{"compound": "Al2SnSi2", "space_group": "Amm2", "method": "r²SCAN", "ΔE_f [eV atom⁻¹]": 0.1}
{"compound": "Li₆ZnV₃O₃H₆F₂₃", "space_group": "P3, no. 143", "method": "HSE06", "computed band gap E_g [eV]": 5.0}